DFT results

formula  case  method  remark  defect formation energy at the boundary minus that of the same defect in bulk IrAl [eV]
Ir interstitial migrating along the Σ3 (111)[1-10] symmetric tilt boundary of a bicrystal of CsCl-type IrAl  -  RPBE  not checked against measurements  -7.82
diffusion of the Al vacancy along the metastable form of the coincidence interface of IrAl(110) with O-terminated α-quartz SiO2(0001)  matched at 10:6 surface cells, rotated by 0°, SiO2 strained by 1.4% and -0.6%  GGA-PBEsol  the same calculation in r2SCAN missed its lab check; an idealized interface; the clean interface may be only metastable  0.77